Simulation summary

Within HSE06 hybrid DFT, Zn5Te4Se (I-4) is found to have a theoretical least direct gap of 2.27 eV.